First-principles data

## α-Al2O3(0001), clean to start with, with oxygen replaced by 2 fluorine atoms at 0.7 per nm², recoil ejection of AlF from the surface, single trajectory, 15.34 eV kick to the whole AlF group along the outward normal (2 Al-O and 1 Al-F surface bonds, Al 1.63 Å below the topmost atom), 1.37 nm² surface cell at 0 K
r2SCAN molecular dynamics results
net rise of the AlF over the first 6.76 fs: 0.53 Å
net rise of the AlF over the first 13.87 fs: 1.02 Å
net rise of the AlF over the first 23.78 fs: 1.55 Å
net rise of the AlF over the first 35.99 fs: 2.03 Å
net rise of the AlF over the first 52.59 fs: 2.52 Å
net rise of the AlF over the first 74.12 fs: 3.00 Å